DFT results

HSE06@PBE predicts that a two-dimensional (2D) nanosheet of WMoO6 (remark: doubtful) has an EA of 7.0 eV.
revPBE predicts that a two-dimensional (2D) nanosheet of SnSb2S2Te2 (+4% biaxial strain in its plane) (remark: doubtful) has an EA of 5.0 eV.
PBE gives a sheet of Bi2SeTe2 (-1% uniaxial strain in its plane, at right angles to a shortest lattice vector) (remark: doubtful) an EA of 4.9 eV.
HSE06@PBE predicts that a two-dimensional (2D) nanosheet of Al8Te2Se5S has an EA of 3.6 eV.
LDA gives a sheet of ScGe2SbS5 (remark: doubtful) an EA of 5.8 eV.
PBE gives a two-dimensional (2D) nanosheet of HgI2 (on the lattice of CdI2) an EA of 4.7 eV.
r2SCAN predicts that a sheet of Hf3Zr2S10 (+0.5% uniaxial strain along a shortest lattice vector) has an EA of 5.2 eV.
HSE06@PBE predicts that a two-dimensional (2D) nanosheet of BiSbTe3 (+0.75% uniaxial strain in its plane, at right angles to a shortest lattice vector) has an EA of 4.1 eV.
r2SCAN gives a two-dimensional (2D) nanosheet of MoTe2 an EA of 3.9 eV.
r2SCAN+SOC predicts that a two-dimensional (2D) nanosheet of WSSe (remark: doubtful) has an EA of 3.5 eV.
PBE predicts that a two-dimensional (2D) nanosheet of HgSnS2 (remark: doubtful) has an EA of 4.9 eV.
PBEsol gives a two-dimensional (2D) nanosheet of Ge3Si3P4As2 (remark: doubtful) an EA of 4.0 eV.
MS2 gives a two-dimensional (2D) nanosheet of InS (-1.5% biaxial strain in its plane) an EA of 4.1 eV.
LDA predicts that a sheet of Sb2S3 (+4.8% uniaxial strain along a shortest lattice vector) has an EA of 5.5 eV.
PBEsol predicts that a two-dimensional (2D) nanosheet of WSe2 (+0.5% biaxial strain in its plane) has an EA of 3.5 eV.
PBE0@PBE predicts that a sheet of BiSbSe2Te (-1% biaxial strain in its plane) has an EA of 4.2 eV.
r2SCAN predicts that a two-dimensional (2D) nanosheet of MgP2SnS6 (-1.6% biaxial strain in its plane) has an EA of 3.6 eV.
r2SCAN+rVV10 gives a two-dimensional (2D) nanosheet of BiSb3Se6 an EA of 5.0 eV.
r2SCAN+D3(BJ) gives a two-dimensional (2D) nanosheet of SnO an EA of 2.4 eV.
LAK gives a two-dimensional (2D) nanosheet of GeBi2STe3 (+4.5% uniaxial strain in its plane, at right angles to a shortest lattice vector, other dimensions held) (remark: doubtful) an EA of 5.1 eV.
PBE gives a two-dimensional (2D) nanosheet of HfSeO (remark: doubtful) an EA of 2.5 eV.
PBE predicts that a two-dimensional (2D) nanosheet of BiSbS3 has an EA of 5.3 eV.
PBEsol gives a sheet of Mo3SSe3Te2 (+0.5% biaxial strain in its plane) (remark: doubtful) an EA of 3.9 eV.
HSE06@PBE predicts that a two-dimensional (2D) nanosheet of BSb (+1% biaxial strain in its plane) has an EA of 4.0 eV.